Calculated properties

| Crystal | Symmetry | Functional | Result |
|---|---|---|---|
| rhombohedral F8 K3 Na3 Ni1 | #166 | r²SCAN+U | ΔE to next VB (same spin) 0.00 eV; energy distance to the opposite-spin VBM 0.08 eV |
| C9H20Br4ClN | I-4 | r²SCAN+rVV10 shifted to the HSE06 gap | n<sub>⊥c</sub> (λ = 589 nm) 1.79; n (E ∥ c, λ = 589 nm) 1.82 |
| tetragonal Fe2 Si2 Tm1 | #139 | r²SCAN | plasma frequency ω<sub>p</sub> 4.05 eV; root mean square (RMS) electron velocity on the Fermi surface 5.79 ×10⁵ m/s; product of resistivity and mean free path 20.1 ×10⁻¹⁶ Ω m²; lowest free-carrier plasma energy 3.49 eV; ω<sub>p</sub>,max 4.98 eV; electrical resistivity times electron mean free path (ρ·λ) for transport along the best axis 14.8 ×10⁻¹⁶ Ω m² |
| LaPdPt2Si2 | P-3m1 | r²SCAN | mean Bader charge on lanthanum atoms 1.71 e; mean Bader charge on palladium atoms -0.19 e; mean Bader charge on platinum atoms -1.59 e; mean Bader charge on silicon atoms 0.83 e |